DFT results

Formula  Case  Method  Remark  Result
vdW stack of 6 MoS2 monolayers in AbA/BcB/CaC/AbA/BcB/CaC registry  sites lettered from the bottom, anions in capitals  LDA  not checked against measurements  van der Waals gap between the facing atomic planes of layers 1 and 2 from the bottom 2.889 angstrom; van der Waals gap between the facing atomic planes of layers 2 and 3 from the bottom 2.893 angstrom; van der Waals gap between the facing atomic planes of layers 3 and 4 from the bottom 2.894 angstrom; van der Waals gap between the facing atomic planes of layers 4 and 5 from the bottom 2.894 angstrom; van der Waals gap between the facing atomic planes of layers 5 and 6 from the bottom 2.889 angstrom
stack of α-In2Se3 (fourfold side down), α-In2Se3 (fourfold side down) and α-In2Se3 (fourfold side up) (bottom to top) in AbBcA BaAcB AcBbA stacking  sites lettered from the bottom, anions in capitals  rev-vdW-DF2  not checked against measurements; rough, as the gap is nearly or fully closed  van der Waals gap between the facing atomic planes of layers 1 and 2 from the bottom 2.992 angstrom; van der Waals gap between the facing atomic planes of layers 2 and 3 from the bottom 2.807 angstrom
MoTe2 (H phase, 3 layers, stacking: AbA CaC AbA)  sites lettered from the bottom, anions in capitals  optB86b-vdW  not checked against measurements  van der Waals gap between the facing atomic planes of layers 1 and 2 from the bottom 3.450 angstrom; van der Waals gap between the facing atomic planes of layers 2 and 3 from the bottom 3.450 angstrom
a 4-layer stack of MoSe2 in AbA BcB CbC AcA stacking  sites lettered from the bottom, anions in capitals  r2SCAN+rVV10  -  van der Waals gap between the facing atomic planes of layers 1 and 2 from the bottom 3.251 angstrom; van der Waals gap between the facing atomic planes of layers 2 and 3 from the bottom 3.247 angstrom; van der Waals gap between the facing atomic planes of layers 3 and 4 from the bottom 3.251 angstrom
5-layer stack of BN in Ab Ca Bc Ca Ac stacking  sites lettered from the bottom, anions in capitals  optB86b-vdW  not checked against measurements  van der Waals gap between the facing atomic planes of layers 1 and 2 from the bottom 3.258 angstrom; van der Waals gap between the facing atomic planes of layers 2 and 3 from the bottom 3.247 angstrom; van der Waals gap between the facing atomic planes of layers 3 and 4 from the bottom 3.248 angstrom; van der Waals gap between the facing atomic planes of layers 4 and 5 from the bottom 3.275 angstrom
a stack of α-In2Se3-type In2S3 (fourfold side down), α-In2Se3-type In2S3 (fourfold side up) and α-In2Se3-type In2S3 (fourfold side up) (bottom to top) in AbBcA BaCcB CbAaC stacking  sites lettered from the bottom, anions in capitals  r2SCAN+rVV10  not checked against measurements; rough, as the gap is nearly or fully closed  van der Waals gap between the facing atomic planes of layers 1 and 2 from the bottom 2.975 angstrom; van der Waals gap between the facing atomic planes of layers 2 and 3 from the bottom 3.028 angstrom
a 5-layer stack of WS2 in AbA CaC AbA BcB CbC stacking  sites lettered from the bottom, anions in capitals  optB86b-vdW  not checked against measurements  van der Waals gap between the facing atomic planes of layers 1 and 2 from the bottom 3.069 angstrom; van der Waals gap between the facing atomic planes of layers 2 and 3 from the bottom 3.067 angstrom; van der Waals gap between the facing atomic planes of layers 3 and 4 from the bottom 3.066 angstrom; van der Waals gap between the facing atomic planes of layers 4 and 5 from the bottom 3.076 angstrom
a stack of α-In2Se3-type Ga2Se3 (fourfold side down), α-In2Se3-type Ga2Se3 (fourfold side down) and α-In2Se3-type Ga2Se3 (fourfold side up) (bottom to top) in AbBcA BaAcB AcBbA stacking  sites lettered from the bottom, anions in capitals  LDA  not checked against measurements; rough, as the gap is nearly or fully closed  van der Waals gap between the facing atomic planes of layers 1 and 2 from the bottom 3.047 angstrom; van der Waals gap between the facing atomic planes of layers 2 and 3 from the bottom 2.900 angstrom
8-layer WSe2 slab with the stacking sequence AbA BcB CaC AbA BcB CaC AbA BcB  sites lettered from the bottom, anions in capitals  optB86b-vdW  not checked against measurements  van der Waals gap between the facing atomic planes of layers 1 and 2 from the bottom 3.198 angstrom; van der Waals gap between the facing atomic planes of layers 2 and 3 from the bottom 3.198 angstrom; van der Waals gap between the facing atomic planes of layers 3 and 4 from the bottom 3.198 angstrom; van der Waals gap between the facing atomic planes of layers 4 and 5 from the bottom 3.199 angstrom; van der Waals gap between the facing atomic planes of layers 5 and 6 from the bottom 3.198 angstrom; van der Waals gap between the facing atomic planes of layers 6 and 7 from the bottom 3.197 angstrom
5-layer stack of InSe in AbbA BccB AbbA BccB AbbA stacking  sites lettered from the bottom, anions in capitals  optB86b-vdW  not checked against measurements  van der Waals gap between the facing atomic planes of layers 1 and 2 from the bottom 3.012 angstrom; van der Waals gap between the facing atomic planes of layers 2 and 3 from the bottom 3.010 angstrom; van der Waals gap between the facing atomic planes of layers 3 and 4 from the bottom 3.010 angstrom; van der Waals gap between the facing atomic planes of layers 4 and 5 from the bottom 3.012 angstrom
a stack of WSe2, MoSe2 and WSe2 (bottom to top) in AbA BcB AbA stacking  sites lettered from the bottom, anions in capitals, strained to a common lattice  optB86b-vdW  not checked against measurements  van der Waals gap between the facing atomic planes of layers 1 and 2 from the bottom 3.179 angstrom; van der Waals gap between the facing atomic planes of layers 2 and 3 from the bottom 3.179 angstrom
a stack of MoS2, WS2 and MoS2 (bottom to top) in AbA CaC AbA stacking  sites lettered from the bottom, anions in capitals, strained to a common lattice  optB86b-vdW  not checked against measurements  van der Waals gap between the facing atomic planes of layers 1 and 2 from the bottom 3.054 angstrom; van der Waals gap between the facing atomic planes of layers 2 and 3 from the bottom 3.054 angstrom
4-layer stack of MoSi2N4 in AbBcBbA BcCaCcB AbBcBbA BcCaCcB stacking  sites lettered from the bottom, anions in capitals  optB86b-vdW  not checked against measurements  van der Waals gap between the facing atomic planes of layers 1 and 2 from the bottom 2.985 angstrom; van der Waals gap between the facing atomic planes of layers 2 and 3 from the bottom 2.983 angstrom; van der Waals gap between the facing atomic planes of layers 3 and 4 from the bottom 2.985 angstrom
3-layer stack of GaS in AbbA CaaC AccA stacking  sites lettered from the bottom, anions in capitals  r2SCAN+rVV10  -  van der Waals gap between the facing atomic planes of layers 1 and 2 from the bottom 3.184 angstrom; van der Waals gap between the facing atomic planes of layers 2 and 3 from the bottom 3.208 angstrom
3-layer stack of GaSe in AbbA BccB CbbC stacking  sites lettered from the bottom, anions in capitals  optB86b-vdW  not checked against measurements  van der Waals gap between the facing atomic planes of layers 1 and 2 from the bottom 3.210 angstrom; van der Waals gap between the facing atomic planes of layers 2 and 3 from the bottom 3.248 angstrom